Calculated properties

AlZr3N2 in P63/mmc; DFT-r2SCAN; average vibrational frequency of the aluminum atoms: 220 cm-1; average vibrational frequency of the zirconium atoms: 194 cm-1; average vibrational frequency of the nitrogen atoms: 477 cm-1
rhombohedral InCaF₃ in R3m; DFT-r2SCAN; average vibrational frequency of the calcium atoms: 229 cm-1; average vibrational frequency of the indium atoms: 81 cm-1; average vibrational frequency of the fluorine atoms: 222 cm-1
Heusler InTiCu₂; DFT-r2SCAN; average vibrational frequency of the copper atoms: 136 cm-1; average vibrational frequency of the titanium atoms: 205 cm-1; average vibrational frequency of the indium atoms: 136 cm-1
Ba5TeS4 in C2/m; r²SCAN+rVV10; average vibrational frequency of the barium atoms: 87 cm-1; average vibrational frequency of the tellurium atoms: 94 cm-1; average vibrational frequency of the sulfur atoms: 170 cm-1